According to RPBE on rescaled r2SCAN geometries, one additional He atom incorporated in an amorphous TiN matrix (mean of the supercells, without zero-point correction) (remark: not checked against measurements; a learned potential made the glass) has a dissolution energy at the most stable site per atom, from He gas of 1.03 eV. According to RPBE on rescaled r2SCAN geometries, one additional F atom incorporated in an amorphous Ru72B28 matrix (single supercell, most stable site, Ru neighbour distances 2.16, 2.23, 2.31, 2.37, 2.58 Å, ZPE-uncorrected) (remark: not checked against measurements; a most stable site has a host atom moved to another place, and a lower one may have been missed; a learned potential made the glass) has an absorption energy per atom at the most stable site relative to F2 gas of 0.18 eV. According to RPBE on rescaled r2SCAN geometries, one additional N atom incorporated in an amorphous Ta50Si20N30 matrix (one cell, most stable site, distances to neighboring Ta atoms 1.95, 2.08, 2.16 and 2.17 Å, without ZPE correction) (remark: not checked against measurements; the glass itself settled at a site, which makes this unsure; a learned potential made the glass) has an absorption energy per atom at the most stable site relative to N2 gas of -1.06 eV. At the DFT (r2SCAN) level, one additional Ar atom incorporated in an amorphous Ru50Ta50 matrix (in one cell, at the most stable site, with nearby atoms Ta 2.47, Ta 2.49, Ru 2.60, Ta 2.70, Ta 3.08 Å away, without zero-point energy) (remark: not checked against measurements; a learned potential made the glass) shows a dissolution energy at the most stable site per atom, from Ar gas of 6.33 eV.